DFT-LDA gives AlCo3 (space group Fm-3m) a density of states within about 0.2 eV of the Fermi level of 1.410 states/eV per atom, a mean Fermi velocity of 1.823 10⁵ m/s, a spin polarisation near the Fermi level of -65.77 % and a largest spin moment on one atom of 1.620 μB.

SCAN+rVV10 gives ZnCaGe (space group P4/nmm) a density of states within about 0.2 eV of the Fermi level of 0.142 states/eV per atom.

r2SCAN+rVV10+SOC gives Al3Co2Ru (space group P4/mmm) a density of states within about 0.2 eV of the Fermi level of 0.328 states/eV per atom.

hybrid DFT (HSE06) predicts that PdLaSi (space group I41md) has a density of states within about 0.2 eV of the Fermi level of 0.449 states/eV per atom.

optB88-vdW gives ScO2 (scandium dioxide) (space group P-1) (uniaxially strained by +3% along [001]) a density of states within about 0.2 eV of the Fermi level of 0.319 states/eV per atom.

DFT-LDA gives W2TiTa (space group Imm2) a density of states within about 0.2 eV of the Fermi level of 0.922 states/eV per atom and a mean Fermi velocity of 4.179 10⁵ m/s.

hybrid DFT (HSE06) gives Al5AgNi4 (space group P4/mmm) a density of states within about 0.2 eV of the Fermi level of 0.260 states/eV per atom.

TM gives CuAl (space group P6/mmm) a density of states within about 0.2 eV of the Fermi level of 0.306 states/eV per atom.

rSCAN gives AgIrHfSc (space group F-43m) a density of states within about 0.2 eV of the Fermi level of 0.696 states/eV per atom and a mean Fermi velocity of 3.970 10⁵ m/s.

DFT (r2SCAN) predicts that AlCoCaSi2 (space group I-4m2) has a density of states within about 0.2 eV of the Fermi level of 0.514 states/eV per atom.

DFT (r2SCAN) gives ZrSi2-type hafnium disilicide ((010) biaxial strain, ε = +1.5%) a density of states within about 0.2 eV of the Fermi level of 0.231 states/eV per atom, an energy relative to the unstrained cell of 6.638 meV/atom and a mean in-plane stress, positive in tension of 4.395 GPa.

DFT-LDA predicts that Ti2MoAl5 (space group Pmmm) has a density of states within about 0.2 eV of the Fermi level of 0.611 states/eV per atom.